Calculated properties

optB86b-vdW gives W (1 1 1) (film thickness 4.6 Å) (remark: doubtful) an electronic density of states near the Fermi level (within about 0.2 eV) of 0.632 states/eV per atom.

GGA-PBE predicts that CuZnS$_2$ (space group P3m1, #156) has a second-order elastic constant C$_{33}$ of 129.6 GPa and a second-order elastic constant C$_{44}$ of 20.10 GPa.

optB88-vdW predicts that a (0001) film of Cu (about 14 Å thick) has an electronic density of states near the Fermi level (within about 0.2 eV) of 0.320 states/eV per atom.

GGA-PBE predicts that a neutral phosphorus self-interstitial (P$_\text{i}$) in Ca$_4$PBiO (space group I4mm, #107) (35-atom supercell) has a maximum host-atom displacement Δr$_{max}$ of 1.107 Å.

DFT-LDA gives NiCoS$_2$ (space group P$\bar{3}$m1, #164) (remark: doubtful: it includes the strain energy of another functional's geometry) an enthalpy of formation of -0.52 eV per atom.

GGA-PBEsol predicts that CuInSeS (0 1 0) (space group Cc, #9) (film thickness 8.0 Å) has an electron affinity (EA) of 4.39 eV.

DFT-LDA gives B20 CoGe (0 0 1) (space group P2$_1$3, #198) (film thickness 4.6 Å) a surface energy σ of 1.65 J/m^2.

PBEsol+D3(BJ) gives a freestanding sheet of In$_3$GaTe$_4$ (space group Pm, #6) (1L nanosheet) a m$_e$* of 0.16 m_e.

PBEsol+D3(BJ) predicts that a boron-on-silicon substitution (B$_\text{Si}$) in SiGe$_3$O$_8$ (space group C2, #5) (substituted fraction x = 1/4) has a net spin magnetic moment per cell of 1 μ_B and a largest on-site spin moment of 0.181 μ_B.

PW91 gives InGaS3 (space group R3c) a V/N of 20.8 Å³/atom.

RPBE gives zinc blende GaBi (1 1 0) (space group F$\bar{4}$3m, #216) (film thickness 6.7 Å) an electronic density of states near the Fermi level (within about 0.2 eV) of 0.160 states/eV per atom.

GGA-PBEsol predicts that a (100)-oriented film of ThAgPO (~8 Å thick, indexed on the ordered crystal's axes, outermost Th replaced by Zr) has a mean nearest-neighbour (NN) spacing of 2.324 Å, a thickness excluding van der Waals radii of 5.934 Å and a nearest-neighbor distance between a substituted site and the rest of the film of 1.938 Å.